{"formula": "fluorinated monoclinic HfO2(-111), with 18.3 F per nm²", "case": "reaction Hf(NMe2)3* + F* → Hf vacancy + HfF(NMe2)3(g) at a top Hf atom (originally bonded to 6 F; already out on the surface, 6.3 Å from its lattice site), in a rebuilt form of the surface, 1.31 nm² cell", "xc": "r2SCAN+rVV10", "remark": "not checked against measurements; the last uptake includes an O atom's return to its site; the surface has many rebuilt forms, and lower ones may exist; the surface is metastable, as it has a lower form", "desorption energy of the etch product [eV]": 2.84}
{"formula": "MnCl₂(101̄4) facet", "case": "reaction Mn(OH)* + Cl* → Mn vacancy + MnCl(OH)(g) at a top Mn atom (originally bonded to 5 Cl), surface area of 1.58 nm² per cell", "xc": "r2SCAN+rVV10", "remark": "not checked against measurements", "desorption energy of the etch product [eV]": 3.35}
{"formula": "six-coordinated surface site of ScF₃(100)", "case": "reaction Sc(NMe2)* + 2 F* → Sc vacancy + ScF2(NMe2)(g) at a top Sc atom (originally bonded to 6 F), surface area of 1.62 nm² per cell", "xc": "RPBE//r2SCAN+rVV10", "remark": "not checked against measurements; includes a rearrangement of the surface; the vacancy's form may be peculiar to r2SCAN+rVV10", "desorption energy of the etch product [eV]": 3.68}
{"formula": "bare β-Ga2O3(010)", "case": "reaction GaCl3(CO)* + 3 H* (on O) → Ga vacancy holding 3 H + GaCl3(CO)(g) at a top Ga atom (originally bonded to 3 O), 1.37 nm² cell", "xc": "HSE06-D3(BJ)//r2SCAN+rVV10", "remark": "not checked against measurements; a state may be metastable; the surface is metastable, as it has a lower form", "desorption energy of the etch product [eV]": 3.22}
{"formula": "sixfold-coordinated site on the α-AlF₃ (011̄2) surface", "case": "reaction Al(NH2)3* → Al vacancy + Al(NH2)3(g) at a top Al atom (originally bonded to 6 F), surface area of 1.92 nm² per cell", "xc": "r2SCAN+rVV10", "remark": "not checked against measurements", "desorption energy of the etch product [eV]": 6.90}
{"formula": "ZrF₄(1̄11) in the β phase", "case": "reaction Zr(OCH3)3* + F* → Zr vacancy + ZrF(OCH3)3(g) at a top Zr atom (originally bonded to 6 F), surface area of 1.80 nm² per cell", "xc": "ωB97M-V//r2SCAN+rVV10", "remark": "not checked against measurements; a state may be metastable", "desorption energy of the etch product [eV]": 3.29}
{"formula": "β-ZrF₄(100) plus one ZrF₄ formula unit", "case": "reaction Zr(dmae)3* + F* → ZrF(dmae)3(g) (dmae = 2-dimethylaminoethoxide) at the added Zr atom (originally bonded to 6 F), surface area of 1.54 nm² per cell", "xc": "ωB97M-V//r2SCAN+rVV10", "remark": "not checked against measurements", "desorption energy of the etch product [eV]": 4.12}